[PET-OMat-S (machine-learned potential)] LaNiSiN in P4/nmm, neutral Ni vacancy, 32-atom cell, from the pure elements: defect formation energy = 2.14 eV
[r2SCAN] Ge₃STe₂ in #1, neutral point defect V(Te) (site 2 of 4), 48-atom cell, from the pure elements (remark: doubtful: it includes the strain energy of another functional's geometry): defect formation energy = 0.71 eV
[PBEsol] Nb4Mn3Fe in Pmmm, neutral H interstitial, 32-atom cell, from the pure elements: defect formation energy = -0.04 eV
[HSE06] Ti₅Ru₆Sb in #71, neutral point defect V(Ru) (next to 6 Ru, 2 Sb and 6 Ti), 24-atom cell, from the pure elements (remark: doubtful: it includes the strain energy of another functional's geometry): defect formation energy = 1.61 eV
[MS0] Zr5Ru6Al in Immm, neutral Ru-on-Zr antisite (site 3 of 3), 24-atom cell, from the pure elements (remark: doubtful: it includes the strain energy of another functional's geometry): defect formation energy = 3.00 eV
[PBEsol] Sr₂Ni₄GeSi in #164, neutral point defect V(Ni) (next to 3 Ge and 3 Ni), 32-atom cell, from the pure elements: defect formation energy = 0.59 eV
[WC] HgZnS₂ in #6, neutral point defect V(S) (site 2 of 6), 24-atom cell, from the pure elements: defect formation energy = 2.16 eV
[r2SCAN+D4] Fr₄AuCl₃ in #65, neutral point defect Cl(Au), 32-atom cell, from the pure elements: defect formation energy = -4.02 eV
[PET-OMat-S (machine-learned potential)] InAl5N6 in P3m1, neutral N vacancy (site 6 of 6), 48-atom cell, from the pure elements: defect formation energy = 0.38 eV
[r2SCAN+SOC] Ca₃Ru₄Ga₄ in #217, neutral point defect Ca(Ru), 33-atom cell, from the pure elements (remark: doubtful: it includes the strain energy of another functional's geometry): defect formation energy = 1.48 eV
[optB88-vdW] BaMnO3 in R3m, neutral Mn vacancy (site 3 of 3), 30-atom cell, from the pure elements (remark: doubtful: it includes the strain energy of another functional's geometry): defect formation energy = 5.96 eV
[PBEsol] RbKSe₅ in #8, neutral point defect V(Rb), 28-atom cell, from the pure elements: defect formation energy = 2.71 eV
[PBEsol] In₇GaAs₅Sb₃ in #6, neutral point defect V(As) (site 5 of 5), 32-atom cell, from the pure elements: defect formation energy = 2.14 eV
[r2SCAN] Ga2B4As3Sb3 in P3m1, neutral As-on-B antisite (site 2 of 4), 36-atom cell, from the pure elements: defect formation energy = 2.17 eV
[r2SCAN] Pt5Ni3Si8 in Pm, neutral Pt vacancy (site 1 of 5), 32-atom cell, from the pure elements: defect formation energy = 2.02 eV
[PBEsol] Y₂Sc₃InN₆ in #25, neutral point defect V(Sc) (site 1 of 3), 24-atom cell, from the pure elements (remark: doubtful): defect formation energy = 9.57 eV
[r2SCAN] ScAgZrS₄ in #74, neutral point defect V(S) (next to 1 Ag, 1 Sc and 2 Zr), 28-atom cell, from the pure elements: defect formation energy = 3.57 eV
[PBEsol] TiCoSi in #129, neutral point defect Co(Ti), 24-atom cell, from the pure elements: defect formation energy = 1.89 eV
[r2SCAN] La₃ScSn₁₂ in #123, neutral point defect V(La) (site 1 of 2), 32-atom cell, from the pure elements (remark: doubtful): defect formation energy = 2.88 eV
[r2SCAN+rVV10] Fr₂NiCl₆ in #225, neutral point defect V(Cl), 36-atom cell, from the pure elements: defect formation energy = 0.58 eV
[r2SCAN] SrMgAg₅ in #119, neutral point defect Srᵢ, 28-atom cell, from the pure elements: defect formation energy = 3.89 eV
[revTPSS] Hg2Zn4S3Se3 in P1, neutral S interstitial, 24-atom cell, from the pure elements (remark: doubtful: it includes the strain energy of another functional's geometry): defect formation energy = 1.50 eV
[r2SCAN+SOC] MgZnGa in #12, neutral point defect V(Ga), 24-atom cell, from the pure elements (remark: doubtful: it includes the strain energy of another functional's geometry): defect formation energy = 0.52 eV
[OFR2] Ba₂GaSi₃ in #69, neutral point defect Gaᵢ, 24-atom cell, from the pure elements (remark: doubtful: it includes the strain energy of another functional's geometry): defect formation energy = 3.36 eV
[SG4] CaPd₂Ga₃ in #191, neutral point defect Caᵢ, 36-atom cell, from the pure elements (remark: doubtful: it includes the strain energy of another functional's geometry): defect formation energy = 1.34 eV
[PBEsol] YMn8Fe4 in I4/mmm, neutral Mn vacancy (10-fold site), 26-atom cell, from the pure elements (remark: doubtful: it relaxed to a cell whose proportions differ from the given one's by over 8%): defect formation energy = 1.61 eV
[HSE06] Be₂SeTe in #115, neutral point defect V(Se), 32-atom cell, from the pure elements (remark: doubtful: it includes the strain energy of another functional's geometry): defect formation energy = 5.36 eV
[PBEsol] ScInGaN3 in C2, neutral O interstitial, 36-atom cell, from the pure elements: defect formation energy = 0.10 eV
[r2SCAN+SOC] CdHgSe₂ in #122, neutral point defect V(Cd), 32-atom cell, from the pure elements (remark: doubtful: it includes the strain energy of another functional's geometry): defect formation energy = 3.30 eV
[r2SCAN] Pb₃SnSe₃Te in #38, neutral point defect V(Pb) (next to 5 Se and 1 Te), 32-atom cell, from the pure elements: defect formation energy = 1.73 eV
[LDA] HfRuNiSi2 in I-4m2, neutral Ni-on-Hf antisite, 25-atom cell, from the pure elements (remark: doubtful: it includes the strain energy of another functional's geometry): defect formation energy = 3.09 eV
[rMS-RPBEl] Ag₇Al in #2, neutral point defect Bᵢ, 24-atom cell, Ag-rich (remark: doubtful: it includes the strain energy of another functional's geometry): defect formation energy = 2.06 eV